Computed values

Compound  Case  Method  Remark  Relative energy ΔE referenced to 0.5 perovskite CaTiO3 and 0.5 perovskite CaHfO3 [meV per formula unit]
CaTiO3/CaHfO3 superlattice (perovskite structure, (001) orientation)  1/1 cation-layer stacking, stress-free  HSE06 on r2SCAN+rVV10 geometries  not checked against measurements  65.9